DFT results

Formula & Symmetry & Case & Method & Remark & Result \\
\hline
Fe$_{3}$NV & P4/mmm, no. 123 & biaxially strained by -1.5% in the (110) plane, cell otherwise fixed & GGA-PBEsol & doubtful & mean distance to the nearest neighbour 1.978 Å; shortest distance from V to its first shell of neighbours 1.888 Å; longest distance from V to its first shell of neighbours 1.888 Å \\
PtS$_{8}$Sn$_{2}$V & - & two-dimensional crystal, -1.6% in-plane biaxial strain & DFT-LDA & - & mean distance to the nearest neighbour 2.364 Å; height between the outermost atoms 2.997 Å; shortest distance from Pt to its first shell of neighbours 2.347 Å; longest distance from Pt to its first shell of neighbours 2.360 Å \\
MoO$_{6}$Re & P4mm, no. 99 & in the unit cell of WMoO$_{6}$ & GGA-PBEsol & doubtful & mean distance to the nearest neighbour 1.821 Å; mean distance from the Re site to its 5 nearest neighbours 1.854 Å \\
TiNbN2 & P-6m2 & on the lattice of HfNbN2 & GGA-PBE & - & mean distance to the nearest neighbour 2.242 Å; mean distance from the Ti site to its 6 nearest neighbours 2.241 Å \\
AgCuGa$_{2}$O$_{4}$ & P-6m2, no. 187 & in the unit cell of InCuGa$_{2}$O$_{4}$ & GGA-PBEsol & - & mean distance to the nearest neighbour 1.981 Å; mean distance from the Ag site to its 2 nearest neighbours 2.150 Å \\
BiNbS2Se2 & - & sheet, +4.5% biaxial strain in its plane & GGA-PBEsol & - & mean distance to the nearest neighbour 2.529 Å; height between the outermost atoms 3.016 Å; shortest distance from Se to its first shell of neighbours 2.729 Å; longest distance from Se to its first shell of neighbours 2.900 Å \\
δ-molybdenum mononitride & P6$_{3}$mc, no. 186 & biaxially strained by -3.6% in the (0001) plane, cell otherwise fixed & GGA-PBE & - & mean distance to the nearest neighbour 2.118 Å; shortest distance from N to its first shell of neighbours 2.106 Å; longest distance from N to its first shell of neighbours 2.170 Å \\
vanadyl molybdate (VMoO$_{5}$) & P4/n, no. 85 & sheared by +2.4% between the [001] and [110] axes & r2SCAN meta-GGA & - & mean distance to the nearest neighbour 1.724 Å; shortest distance from Mo to its first shell of neighbours 1.768 Å; longest distance from Mo to its first shell of neighbours 1.769 Å \\
Mg$_{3}$Se$_{4}$Zn & R-3m, no. 166 & sheared by +6.75% between the [0001] and [1-100] axes & GGA-PBEsol & - & mean distance to the nearest neighbour 2.645 Å; shortest distance from Zn to its first shell of neighbours 2.598 Å; longest distance from Zn to its first shell of neighbours 2.800 Å \\
InMo$_{3}$Te$_{3}$ & P6$_{3}$/m, no. 176 & biaxially strained by +3% in the (0001) plane, cell otherwise fixed & r2SCAN meta-GGA & - & mean distance to the nearest neighbour 2.880 Å; shortest distance from Mo to its first shell of neighbours 2.638 Å; longest distance from Mo to its first shell of neighbours 2.892 Å \\
AuCuGa4 & Pmn21 & on the lattice of AuAgGa4 & GGA-PBEsol & - & mean distance to the nearest neighbour 2.640 Å; mean distance from the Cu site to its 9 nearest neighbours 2.704 Å \\
Hf$_{2}$O$_{8}$SiSn & Immm, no. 71 & in the unit cell of SnGe$_{2}$SiO$_{8}$ & GGA-PBEsol & - & mean distance to the nearest neighbour 1.823 Å; mean distance from the Hf site to its 6 nearest neighbours 1.982 Å \\
BrNaSiSr$_{2}$ & P4mm, no. 99 & in the unit cell of NaSr$_{2}$SiI & r2SCAN meta-GGA & - & mean distance to the nearest neighbour 2.993 Å; mean distance from the Br site to its 4 nearest neighbours 3.199 Å \\
KVOS & Pmm2 & on the lattice of KVOSe & GGA-PBEsol & - & mean distance to the nearest neighbour 2.205 Å; mean distance from the S site to its 2 nearest neighbours 2.369 Å \\
In$_{5}$N$_{2}$P$_{3}$ & Cm, no. 8 & biaxially strained by -3% in the (11-20) plane, cell otherwise fixed & r2SCAN meta-GGA & - & mean distance to the nearest neighbour 2.281 Å; shortest distance from P to its first shell of neighbours 2.433 Å; longest distance from P to its first shell of neighbours 2.487 Å \\
FeGe$_{2}$Mn$_{5}$ & Amm2, no. 38 & sheared by +4.5% between the [100] and [010] axes & GGA-PBEsol & - & mean distance to the nearest neighbour 2.463 Å; shortest distance from Mn to its first shell of neighbours 2.446 Å; longest distance from Mn to its first shell of neighbours 2.650 Å \\
Pt2SiGe & Pmc21 & +1% biaxial strain in the (001) plane, other dimensions held & GGA-PBE & - & mean distance to the nearest neighbour 2.452 Å; shortest distance from Pt to its first shell of neighbours 2.401 Å; longest distance from Pt to its first shell of neighbours 3.024 Å \\
monoclinic potassium trifluorochromate(II) & - & biaxially strained by -2.4% in the (001) plane, cell otherwise fixed & GGA-PBE & - & mean distance to the nearest neighbour 2.136 Å; shortest distance from F to its first shell of neighbours 1.985 Å; longest distance from F to its first shell of neighbours 2.001 Å \\
gallium(II) selenide (GaSe) & - & two-dimensional crystal, in the unit cell of GaTe & GGA-PBE & - & mean distance to the nearest neighbour 2.545 Å; height between the outermost atoms 4.557 Å; mean distance from the Se site to its 3 nearest neighbours 2.596 Å \\
Ga$_{2}$LaRh$_{3}$ & P6/mmm, no. 191 & biaxially strained by +2% in the (0001) plane, cell otherwise fixed & GGA-PBEsol & - & mean distance to the nearest neighbour 2.646 Å; shortest distance from Ga to its first shell of neighbours 2.518 Å; longest distance from Ga to its first shell of neighbours 2.518 Å \\
Sn2Si3Ge5 & I-4m2 & -2.4% uniaxial strain along [110], other dimensions held & GGA-PBEsol & - & mean distance to the nearest neighbour 2.442 Å; shortest distance from Sn to its first shell of neighbours 2.578 Å; longest distance from Sn to its first shell of neighbours 2.578 Å \\
Ga$_{3}$InS$_{3}$Se & P3m1, no. 156 & -3% strain along [0001], no Poisson relaxation & PBE+D3(BJ) & - & mean distance to the nearest neighbour 2.420 Å; shortest distance from In to its first shell of neighbours 2.492 Å; longest distance from In to its first shell of neighbours 2.601 Å \\
niobium(IV) selenide (NbSe$_{2}$) & R-3m, no. 166 & in the unit cell of NbS$_{2}$ & PBE+D3(BJ) & - & mean distance to the nearest neighbour 2.560 Å; mean distance from the Se site to its 3 nearest neighbours 2.560 Å \\
CeLi$_{2}$P$_{2}$ & P4/nmm, no. 129 & in the unit cell of CeRh$_{2}$P$_{2}$ & GGA-PBEsol & - & mean distance to the nearest neighbour 2.462 Å; mean distance from the Li site to its first shell of neighbours 2.379 Å \\